Simulation summary

At the rev-vdW-DF2//r2SCAN+rVV10 level, an inhibitor layer of (dimethylamino)trimethylsilane (bound by SiMe3(NMe2) → SiC3H9* + C2H6N*, opening a bond of the surface) on F-terminated amorphous SiO2 (4.1 F nm⁻²) (1.45 nm² cell) (remark: r2SCAN+rVV10 missed its lab check on layers' densities and losses; one more molecule would fit; one patch of a glass that a learned potential made; sensitive to the site; the slab has a lower form; this layer may not form) shows a saturation packing density, limited by available sites or by a loss of over 1.5 eV in energy gain relative to the first molecule of 0.7 molecules per nm².
According to optB88-vdW//r2SCAN+rVV10, an inhibitor layer of butanethiol (bound by BuSH → C4H9S* + H*) on bare amorphous HfO2 (1.19 nm² cell) (remark: r2SCAN+rVV10 missed its lab check on layers' densities and losses; one more molecule would fit; one patch of a glass that a learned potential made) has a saturation packing density, limited by available sites or by a loss of over 0.5 eV in energy gain relative to the first molecule of 1.7 molecules per nm².